First-principles data

With r2SCAN meta-GGA, we obtain for a vacancy–F defect pair (V_O–F_O) in monoclinic zirconia (space group P21/c) (in the energetically most favorable arrangement on its migration route) (remark: a rival form or path lies close; not checked against measurements) a defect relaxation volume in charge state +1 at EF = E_VBM of -1.9 Å³ and a defect relaxation volume in charge state +1 at EF = E_CBM of -1.8 Å³. Calculations on a vacancy–Sn defect pair (V_O–Sn_Si) in alpha-quartz silica (minimum-energy configuration at every charge state) with HSE06 hybrid DFT (remark: not checked against measurements) yield an Ω_rel at q = 0 of 3.1 Å³, a rate of change of formation energy with (001) in-plane biaxial tensile strain at charge 0 of -7 meV/%, a minimum ∂E_form/∂ε over orientations, uniaxial tension along [100] with lateral relaxation, charge state 0 of -16 meV/% and a strain sensitivity of the defect formation energy under [100] uniaxial tensile stress, signed maximum over orientations (q = 0) of 3 meV/%. With DD-r²SCAN, we obtain for a Mn–Ge defect pair (Mn_Ga–Ge_Ga) in alpha-gallium nitride (minimum-energy configuration at every charge state) (remark: not checked against measurements) an Ω_rel at q = 0 of 3.0 Å³, a rate of change of formation energy with (001) in-plane biaxial tensile strain at charge 0 of -69 meV/%, a minimum ∂E_form/∂ε over orientations, uniaxial tension along [100] with lateral relaxation, charge state 0 of -31 meV/% and a strain sensitivity of the defect formation energy under [100] uniaxial tensile stress, signed maximum over orientations (q = 0) of -19 meV/%. With r2SCAN meta-GGA, we obtain for a Si–Ca defect pair (Si_Y–Ca_Y) in cubic yttrium oxide (space group Ia-3) (minimum-energy configuration at every charge state) (remark: the pair may not be bound; not checked against measurements) a defect relaxation volume in charge state -2 at EF = E_VBM of 3.4 Å³, a defect relaxation volume in charge state -2 at EF = E_CBM of -5.3 Å³, a biaxial strain coefficient of the defect formation energy ((001) plane, tensile positive), lowest value over all orientations, charge state -2, Fermi energy at the valence-band edge of -52 meV/%, an upper bound over defect orientations of the formation energy change per unit tensile biaxial strain in the (001) plane, charge -2, Fermi level at VBM of -17 meV/%, a lowest slope of formation energy vs. tensile strain among defect orientations, uniaxial stress along [110], charge -2, Fermi level at the valence band maximum of -82 meV/% and a strain coefficient of the formation energy (tension positive) for uniaxial loading along [110] with free lateral relaxation, most positive over orientations, charge -2, Fermi level at EV of 63 meV/%.